{"compound": "β-Si3N4", "space_group": "P63/m", "system": "vacancy of N next to interstitial H, on the N site with 3 Si neighbours at a mean 1.74 Å, net spin 0 μB at charge 0 and 1 μB at charge -1, in a metastable form at charge 0", "method": "r²SCAN", "remark": "one charge is never the lowest (negative U); such values missed their lab check", "relaxation energy (charge 0, from the geometry of charge -1) [eV]": 1.40, "Huang Rhys factor (charge 0, from the geometry of charge -1)": 27, "effective phonon energy (charge 0, along the 0/-1 configuration coordinate) [meV]": 46, "relaxation energy (charge -1, from the geometry of charge 0) [eV]": 1.40, "Huang Rhys factor (charge -1, from the geometry of charge 0)": 30, "effective phonon energy (charge -1, along the 0/-1 configuration coordinate) [meV]": 41}
{"compound": "4H-SiC", "space_group": "P63mc", "system": "Cl on C's site next to a vacancy of Si, on the hexagonal site of C and the quasi-cubic site of Si, net spin 1 μB at charge 0 and 0 μB at charge -1", "method": "r²SCAN", "remark": "such values missed their lab check", "relaxation energy (charge 0, from the geometry of charge -1) [eV]": 0.27, "Huang Rhys factor (charge 0, from the geometry of charge -1)": 4.0, "effective phonon energy (charge 0, along the 0/-1 configuration coordinate) [meV]": 56, "relaxation energy (charge -1, from the geometry of charge 0) [eV]": 0.34, "Huang Rhys factor (charge -1, from the geometry of charge 0)": 4.7, "effective phonon energy (charge -1, along the 0/-1 configuration coordinate) [meV]": 62}
{"compound": "zinc-blende GaAs", "space_group": "F-43m", "system": "C on As's site next to a vacancy of As, net spin 1 μB at charge +1 and 0 μB at charge 0", "method": "HISS", "remark": "one charge is never the lowest (negative U); from an extrapolated curve; such values missed their lab check", "relaxation energy (charge +1, from the geometry of charge 0) [eV]": 0.90}
{"compound": "Ga1 N1", "system": "Li replacing Ga next to a Be interstitial, spin-polarized, total moment 1 μB at charge state +1 and 0 μB at charge state 0", "method": "HSE", "remark": "it has rearranged away from the named sites; the same atoms are lower as another defect; from an extrapolated curve; such values missed their lab check", "relaxation energy (charge +1, from the geometry of charge 0) [eV]": 0.52, "Huang Rhys factor (charge +1, from the geometry of charge 0)": 13}
{"compound": "quartz (SiO₂)", "space_group": "P3₂21", "system": "B replacing Si next to P replacing Si, spin magnetic moments of 1 and 0 μB in charge states -1 and -2, respectively, metastable in charge state -1", "method": "HSE", "remark": "one charge is never the lowest (negative U); the pair isn't bound at some charges; such values missed their lab check", "relaxation energy (charge -1, from the geometry of charge -2) [eV]": 2.93, "relaxation energy (charge -2, from the geometry of charge -1) [eV]": 2.82}
{"compound": "Ga1 In1 O4 Zn1", "space_group": "P2/m", "system": "N replacing O next to Sn replacing In, ordered cations, In site: 6 O, ⟨d⟩ = 2.19 Å, O site: 1 Ga + 3 In, ⟨d⟩ = 2.15 Å, M = 1 μB (q = +3) and 2 μB (q = +2), metastable state for q = +2", "method": "DD-r²SCAN", "remark": "it has rearranged away from the named sites; one charge is never the lowest (negative U); the pair isn't bound at some charges; from an extrapolated curve; such values missed their lab check", "relaxation energy (charge +2, from the geometry of charge +3) [eV]": 1.21}
{"compound": "alpha-Al2O3", "space_group": "R-3c", "system": "Tc on Al's site, net spin 3 μB at charge +1 and 2 μB at charge 0", "method": "HSE", "remark": "such values missed their lab check", "relaxation energy (charge +1, from the geometry of charge 0) [eV]": 1.06, "Huang Rhys factor (charge +1, from the geometry of charge 0)": 12, "effective phonon energy (charge +1, along the +1/0 configuration coordinate) [meV]": 82, "relaxation energy (charge 0, from the geometry of charge +1) [eV]": 1.06, "Huang Rhys factor (charge 0, from the geometry of charge +1)": 12, "effective phonon energy (charge 0, along the +1/0 configuration coordinate) [meV]": 81}
{"compound": "beta-Ga2O3", "space_group": "C2/m", "system": "Ti on Ga's site next to a vacancy of O, on the Ga site with 6 O neighbours at a mean 2.00 Å and the O site with 4 Ga neighbours at a mean 2.01 Å, net spin 1 μB at charge +2 and 0 μB at charge +1, in a metastable form at charge +1", "method": "HISS", "remark": "one charge is never the lowest (negative U); it has rearranged away from the named sites; the pair isn't bound at some charges; such values missed their lab check", "relaxation energy (charge +2, from the geometry of charge +1) [eV]": 1.98}
{"compound": "Mg1 O1", "system": "Fe replacing Mg, spin-polarized, total moment 4 μB at charge state 0 and 3 μB at charge state -1", "method": "r²SCAN", "remark": "from an extrapolated curve; such values missed their lab check", "relaxation energy (charge -1, from the geometry of charge 0) [eV]": 1.12, "Huang Rhys factor (charge -1, from the geometry of charge 0)": 15}
{"compound": "bixbyite Y₂O₃", "system": "H interstitial, spin magnetic moments of 1 and 0 μB in charge states 0 and -1, respectively, metastable in charge state 0", "method": "HISS", "remark": "one charge is never the lowest (negative U); such values missed their lab check", "relaxation energy (charge 0, from the geometry of charge -1) [eV]": 1.49, "Huang Rhys factor (charge 0, from the geometry of charge -1)": 41, "effective phonon energy (charge 0, along the 0/-1 configuration coordinate) [meV]": 33, "relaxation energy (charge -1, from the geometry of charge 0) [eV]": 1.68, "Huang Rhys factor (charge -1, from the geometry of charge 0)": 44, "effective phonon energy (charge -1, along the 0/-1 configuration coordinate) [meV]": 35}
{"compound": "O1 Zn1", "system": "S replacing O next to an O vacancy, spin magnetic moments of 0 and 1 μB in charge states +2 and +1, respectively, metastable in charge state +1", "method": "DD-r²SCAN", "remark": "one charge is never the lowest (negative U); such values missed their lab check", "relaxation energy (charge +2, from the geometry of charge +1) [eV]": 1.31, "Huang Rhys factor (charge +2, from the geometry of charge +1)": 82, "effective phonon energy (charge +2, along the +2/+1 configuration coordinate) [meV]": 14, "effective phonon energy (charge +1, along the +2/+1 configuration coordinate) [meV]": 16, "emission width at 0 K (hole capture at charge +1) [eV]": 0.41}
{"compound": "α-BeO", "system": "Be vacancy, spin-polarized, total moment 1 μB at charge state -1 and 0 μB at charge state -2", "method": "r²SCAN", "remark": "such values missed their lab check", "relaxation energy (charge -1, from the geometry of charge -2) [eV]": 0.65, "Huang Rhys factor (charge -1, from the geometry of charge -2)": 5.6, "effective phonon energy (charge -1, along the -1/-2 configuration coordinate) [meV]": 98, "relaxation energy (charge -2, from the geometry of charge -1) [eV]": 0.69, "Huang Rhys factor (charge -2, from the geometry of charge -1)": 5.8, "effective phonon energy (charge -2, along the -1/-2 configuration coordinate) [meV]": 105}
{"compound": "C", "space_group": "Fd3̄m", "system": "C self-interstitial next to a H interstitial, spin-polarized, total moment 0 μB at charge state +1 and 1 μB at charge state 0", "method": "HISS", "remark": "such values missed their lab check", "relaxation energy (charge +1, from the geometry of charge 0) [eV]": 0.11, "Huang Rhys factor (charge +1, from the geometry of charge 0)": 1.2, "effective phonon energy (charge +1, along the +1/0 configuration coordinate) [meV]": 90, "relaxation energy (charge 0, from the geometry of charge +1) [eV]": 0.11, "Huang Rhys factor (charge 0, from the geometry of charge +1)": 1.2, "effective phonon energy (charge 0, along the +1/0 configuration coordinate) [meV]": 93}
{"compound": "Si", "system": "substitutional Au impurity next to a Na interstitial, spin magnetic moments of 0 and 1 μB in charge states 0 and -1, respectively, metastable in charge state 0", "method": "HSE", "remark": "the spin is unsure; a lower electronic state was found; such values missed their lab check", "relaxation energy (charge 0, from the geometry of charge -1) [eV]": 0.20, "Huang Rhys factor (charge 0, from the geometry of charge -1)": 12, "effective phonon energy (charge 0, along the 0/-1 configuration coordinate) [meV]": 17, "relaxation energy (charge -1, from the geometry of charge 0) [eV]": 0.11, "Huang Rhys factor (charge -1, from the geometry of charge 0)": 8.4, "effective phonon energy (charge -1, along the 0/-1 configuration coordinate) [meV]": 13}
{"compound": "cubic In₂O₃", "system": "indium–oxygen divacancy, at the In site with 6 O neighbors (average distance 2.19 Å), spin moment 1 μB in the 0 charge state and 0 μB in the -1 charge state", "method": "DD-r²SCAN", "remark": "one charge is never the lowest (negative U); such values missed their lab check", "relaxation energy (charge 0, from the geometry of charge -1) [eV]": 1.15, "Huang Rhys factor (charge 0, from the geometry of charge -1)": 38, "effective phonon energy (charge 0, along the 0/-1 configuration coordinate) [meV]": 26, "relaxation energy (charge -1, from the geometry of charge 0) [eV]": 1.25, "Huang Rhys factor (charge -1, from the geometry of charge 0)": 37, "effective phonon energy (charge -1, along the 0/-1 configuration coordinate) [meV]": 30}
{"compound": "monoclinic HfO₂", "space_group": "P2₁/c", "system": "Ti replacing Hf next to an O vacancy, oxygen site having 3 hafnium neighbours, mean distance 2.08 Å, excess of spin-up over spin-down worth 2 μB at charge 0 and 1 μB at charge -1, charge -1 relaxed to a metastable form", "method": "DD-r²SCAN", "remark": "such values missed their lab check", "relaxation energy (charge 0, from the geometry of charge -1) [eV]": 1.03, "Huang Rhys factor (charge 0, from the geometry of charge -1)": 32, "effective phonon energy (charge 0, along the 0/-1 configuration coordinate) [meV]": 26, "relaxation energy (charge -1, from the geometry of charge 0) [eV]": 0.87, "Huang Rhys factor (charge -1, from the geometry of charge 0)": 28, "effective phonon energy (charge -1, along the 0/-1 configuration coordinate) [meV]": 24}
{"compound": "rutile GeO₂", "space_group": "P4₂/mnm", "system": "Ge vacancy, spin-polarized, total moment 2 μB at charge state -2 and 1 μB at charge state -3", "method": "HSE", "remark": "such values missed their lab check", "relaxation energy (charge -2, from the geometry of charge -3) [eV]": 1.05, "Huang Rhys factor (charge -2, from the geometry of charge -3)": 22, "effective phonon energy (charge -2, along the -2/-3 configuration coordinate) [meV]": 40, "relaxation energy (charge -3, from the geometry of charge -2) [eV]": 1.42, "Huang Rhys factor (charge -3, from the geometry of charge -2)": 27, "effective phonon energy (charge -3, along the -2/-3 configuration coordinate) [meV]": 46}
{"compound": "B1 N1", "space_group": "F4̄3m", "system": "N vacancy, spin-polarized, total moment 0 μB at charge state +3 and 1 μB at charge state +2", "method": "r²SCAN", "remark": "one charge would lose its carrier to a band; such values missed their lab check", "relaxation energy (charge +3, from the geometry of charge +2) [eV]": 0.86, "Huang Rhys factor (charge +3, from the geometry of charge +2)": 8.7, "effective phonon energy (charge +3, along the +3/+2 configuration coordinate) [meV]": 91, "relaxation energy (charge +2, from the geometry of charge +3) [eV]": 0.87, "Huang Rhys factor (charge +2, from the geometry of charge +3)": 8.8, "effective phonon energy (charge +2, along the +3/+2 configuration coordinate) [meV]": 91}
{"compound": "rhombohedral perovskite LaAlO₃", "system": "Cu replacing Al, spin-polarized, total moment 0 μB at charge state +2 and 1 μB at charge state +1", "method": "r²SCAN", "remark": "the spin is unsure; one charge would lose its carrier to a band; such values missed their lab check", "relaxation energy (charge +2, from the geometry of charge +1) [eV]": 0.53, "Huang Rhys factor (charge +2, from the geometry of charge +1)": 11, "effective phonon energy (charge +2, along the +2/+1 configuration coordinate) [meV]": 32, "relaxation energy (charge +1, from the geometry of charge +2) [eV]": 0.62, "Huang Rhys factor (charge +1, from the geometry of charge +2)": 12, "effective phonon energy (charge +1, along the +2/+1 configuration coordinate) [meV]": 37}
{"compound": "c-BAs", "system": "Cr replacing B, spin-polarized, total moment 3 μB at charge state 0 and 4 μB at charge state -1", "method": "HISS", "remark": "such values missed their lab check", "relaxation energy (charge 0, from the geometry of charge -1) [eV]": 0.17, "Huang Rhys factor (charge 0, from the geometry of charge -1)": 11, "effective phonon energy (charge 0, along the 0/-1 configuration coordinate) [meV]": 16, "relaxation energy (charge -1, from the geometry of charge 0) [eV]": 0.17, "Huang Rhys factor (charge -1, from the geometry of charge 0)": 10, "effective phonon energy (charge -1, along the 0/-1 configuration coordinate) [meV]": 17}
{"compound": "antiferrodistortive SrTiO₃", "system": "Mo replacing Ti, spin-polarized, total moment 1 μB at charge state +1 and 2 μB at charge state 0", "method": "DD-r²SCAN", "remark": "depends on the cell's size; may include a distortion of the host itself; such values missed their lab check", "relaxation energy (charge +1, from the geometry of charge 0) [eV]": 0.93, "Huang Rhys factor (charge +1, from the geometry of charge 0)": 19, "effective phonon energy (charge +1, along the +1/0 configuration coordinate) [meV]": 40, "relaxation energy (charge 0, from the geometry of charge +1) [eV]": 0.87, "Huang Rhys factor (charge 0, from the geometry of charge +1)": 18, "effective phonon energy (charge 0, along the +1/0 configuration coordinate) [meV]": 40}
{"compound": "rutile SnO₂", "system": "N replacing O, spin magnetic moments of 1 and 2 μB in charge states +4 and +3, respectively, metastable in charge state +3", "method": "HSE", "remark": "it has rearranged away from the named sites; the same atoms are lower as another defect; one charge is never the lowest (negative U); from an extrapolated curve; such values missed their lab check", "relaxation energy (charge +3, from the geometry of charge +4) [eV]": 0.66, "Huang Rhys factor (charge +3, from the geometry of charge +4)": 26}
{"compound": "monoclinic ZrO₂", "space_group": "P2₁/c", "system": "C interstitial, spin magnetic moments of 1 and 0 μB in charge states -3 and -4, respectively, metastable in charge state -4", "method": "DD-r²SCAN", "remark": "one charge is never the lowest (negative U); the same atoms are lower as another defect; such values missed their lab check", "relaxation energy (charge -3, from the geometry of charge -4) [eV]": 1.51, "Huang Rhys factor (charge -3, from the geometry of charge -4)": 59, "effective phonon energy (charge -3, along the -3/-4 configuration coordinate) [meV]": 22, "relaxation energy (charge -4, from the geometry of charge -3) [eV]": 1.20, "Huang Rhys factor (charge -4, from the geometry of charge -3)": 49, "effective phonon energy (charge -4, along the -3/-4 configuration coordinate) [meV]": 20}
{"compound": "zircon (ZrSiO₄)", "system": "Zr vacancy, spin-polarized, total moment 1 μB at charge state +1 and 0 μB at charge state 0", "method": "r²SCAN", "remark": "the spin is unsure; from an extrapolated curve; such values missed their lab check", "relaxation energy (charge +1, from the geometry of charge 0) [eV]": 0.64, "Huang Rhys factor (charge +1, from the geometry of charge 0)": 13}
{"compound": "Hf1 O4 Si1", "space_group": "I4₁/amd", "system": "La replacing Hf, spin-polarized, total moment 2 μB at charge state +1 and 1 μB at charge state 0", "method": "r²SCAN", "remark": "less sure for a partly filled level; one charge would lose its carrier to a band; depends on the cell's size; such values missed their lab check", "relaxation energy (charge +1, from the geometry of charge 0) [eV]": 0.32, "Huang Rhys factor (charge +1, from the geometry of charge 0)": 3.8, "effective phonon energy (charge +1, along the +1/0 configuration coordinate) [meV]": 28, "relaxation energy (charge 0, from the geometry of charge +1) [eV]": 0.33, "Huang Rhys factor (charge 0, from the geometry of charge +1)": 4.0, "effective phonon energy (charge 0, along the +1/0 configuration coordinate) [meV]": 32}
{"compound": "Hf1 O4 Zr1", "space_group": "Pc", "system": "C replacing O, O position, neighbour shell 2 Hf + 2 Zr averaging 2.19 Å, spin moment 1 μB at q = +3, 0 μB at q = +2", "method": "HISS", "remark": "it has rearranged away from the named sites; such values missed their lab check", "relaxation energy (charge +3, from the geometry of charge +2) [eV]": 1.25, "Huang Rhys factor (charge +3, from the geometry of charge +2)": 34, "effective phonon energy (charge +3, along the +3/+2 configuration coordinate) [meV]": 32, "relaxation energy (charge +2, from the geometry of charge +3) [eV]": 1.18, "Huang Rhys factor (charge +2, from the geometry of charge +3)": 33, "effective phonon energy (charge +2, along the +3/+2 configuration coordinate) [meV]": 30}
{"compound": "In1 P1", "system": "Ru replacing In, spin-polarized, total moment 0 μB at charge state +1 and 1 μB at charge state 0", "method": "HSE", "remark": "such values missed their lab check", "relaxation energy (charge +1, from the geometry of charge 0) [eV]": 0.19, "Huang Rhys factor (charge +1, from the geometry of charge 0)": 12, "effective phonon energy (charge +1, along the +1/0 configuration coordinate) [meV]": 15, "relaxation energy (charge 0, from the geometry of charge +1) [eV]": 0.20, "Huang Rhys factor (charge 0, from the geometry of charge +1)": 12, "effective phonon energy (charge 0, along the +1/0 configuration coordinate) [meV]": 15}
{"compound": "diamond-cubic Ge", "space_group": "Fd-3m", "system": "Bi on Ge's site next to interstitial O, net spin 1 μB at charge 0 and 0 μB at charge -1", "method": "DD-r²SCAN", "remark": "one charge is never the lowest (negative U); the pair isn't bound at some charges; such values missed their lab check", "relaxation energy (charge 0, from the geometry of charge -1) [eV]": 0.22, "Huang Rhys factor (charge 0, from the geometry of charge -1)": 24, "effective phonon energy (charge 0, along the 0/-1 configuration coordinate) [meV]": 9, "relaxation energy (charge -1, from the geometry of charge 0) [eV]": 0.42, "Huang Rhys factor (charge -1, from the geometry of charge 0)": 27, "effective phonon energy (charge -1, along the 0/-1 configuration coordinate) [meV]": 15}
{"compound": "rutile (TiO₂)", "system": "Tc replacing Ti, spin-polarized, total moment 3 μB at charge state 0 and 2 μB at charge state -1", "method": "DD-r²SCAN", "remark": "depends on the cell's size; such values missed their lab check", "relaxation energy (charge 0, from the geometry of charge -1) [eV]": 0.88, "Huang Rhys factor (charge 0, from the geometry of charge -1)": 21, "effective phonon energy (charge 0, along the 0/-1 configuration coordinate) [meV]": 34, "effective phonon energy (charge -1, along the 0/-1 configuration coordinate) [meV]": 32}
{"compound": "Al1 N1", "system": "Al self-interstitial, spin magnetic moments of 0 and 1 μB in charge states +3 and +2, respectively, metastable in charge state +2", "method": "DD-r²SCAN", "remark": "one charge is never the lowest (negative U); such values missed their lab check", "relaxation energy (charge +3, from the geometry of charge +2) [eV]": 1.81}
{"compound": "cuprite Cu₂O", "system": "N replacing O, spin-polarized, total moment 1 μB at charge state 0 and 0 μB at charge state -1", "method": "DD-r²SCAN", "remark": "such values missed their lab check", "relaxation energy (charge 0, from the geometry of charge -1) [eV]": 0.07, "Huang Rhys factor (charge 0, from the geometry of charge -1)": 5.6, "effective phonon energy (charge 0, along the 0/-1 configuration coordinate) [meV]": 8, "relaxation energy (charge -1, from the geometry of charge 0) [eV]": 0.08, "Huang Rhys factor (charge -1, from the geometry of charge 0)": 5.8, "effective phonon energy (charge -1, along the 0/-1 configuration coordinate) [meV]": 8}
{"compound": "cubic Sc₂O₃", "system": "N replacing O, spin-polarized, total moment 1 μB at charge state +2 and 0 μB at charge state +1", "method": "DD-r²SCAN", "remark": "such values missed their lab check", "relaxation energy (charge +2, from the geometry of charge +1) [eV]": 1.40, "Huang Rhys factor (charge +2, from the geometry of charge +1)": 22, "effective phonon energy (charge +2, along the +2/+1 configuration coordinate) [meV]": 60, "relaxation energy (charge +1, from the geometry of charge +2) [eV]": 1.35, "Huang Rhys factor (charge +1, from the geometry of charge +2)": 23, "effective phonon energy (charge +1, along the +2/+1 configuration coordinate) [meV]": 54}